DFT results

| compound | symmetry | case | theory | remark | highest optical phonon frequency at Γ [cm-1] |
|---|---|---|---|---|---|
| HfZrS₂Te₂ | #8 | +1% biaxial strain parallel to (100) | rVV10 | without LO-TO splitting | 289 |